Calculated properties

formula & space group & system & functional & remark & result \\
\hline
C$_{5}$CrSi$_{2}$Ta$_{2}$ & P3m1, No. 156 & - & SCAN+rVV10 & - & magnetic moment 0.17 μB per atom \\
C$_{3}$Fe$_{6}$N$_{2}$ & R$\bar{3}$m, No. 166 & under an applied pressure of 2 GPa & HSE & - & volume 8.7 Å³ per atom \\
tetragonal pentamolybdenum trisilicide & I4/mcm, No. 140 & - & DFT-LDA & - & density of states within about 0.4 eV of the Fermi level 0.661 states/eV per atom \\
O$_{4}$TiV & I$\bar{4}$m2, No. 119 & - & r²SCAN & - & volume 11.1 Å³ per atom \\
Ga$_{4}$Ge$_{3}$Sr & P4/mmm, No. 123 & - & PBEsol+D3(BJ) & - & density of states within about 0.2 eV of the Fermi level 0.451 states/eV per atom \\
Co$_{2}$Si$_{6}$Ti & P$\bar{3}$m1, No. 164 & - & LAK & doubtful: it includes the strain energy of another functional's geometry & formation energy -0.18 eV per atom \\
ordered Ge$_{0.125}$Si$_{0.875}$ & R$\bar{3}$m, No. 166 & +2.4% isotropic strain within the (0001) plane & MS2 & - & density of states within about 0.2 eV of the Fermi level 0.444 states/eV per atom \\
ScSi$_{2}$Ti$_{3}$ & Fmm2, No. 42 & - & GGA-PBEsol & - & density of states within about 0.2 eV of the Fermi level 0.939 states/eV per atom \\
Hg3ZnS2Se2 & P3m1 & - & r²SCAN & - & volume 26.1 Å³ per atom \\
Cu4Si & I4/m & +0.5% uniaxial strain along [110] & r²SCAN & - & density of states within about 0.2 eV of the Fermi level 0.244 states/eV per atom \\
AgCdGaSeTe$_{2}$ & Cc, No. 9 & -1.5% isotropic strain within the (100) plane & HSE & - & calculated band gap 1.01 eV \\
ordered Mg$_{0.25}$Zn$_{0.75}$Pt & I4/mmm, No. 139 & -1.2% isotropic strain within the (100) plane & r²SCAN & - & volume 14.3 Å³ per atom \\